LAK on r²SCAN geometries gives an O atom (bonded to 1 Ga and 2 Zn; 3.47 Å from the defect) at interstitial H (charge +1; as a hydroxyl; nearest metals In at 2.5 Å, Zn at 2.6 Å, Zn at 2.8 Å, Ga at 2.9 Å and Zn at 3.2 Å) in low-density amorphous InGaZnO4 (5.53 g/cm³) (remark: such values missed their lab check; a learned potential made the glass) a C_Q(¹⁷O) of 4.26 MHz.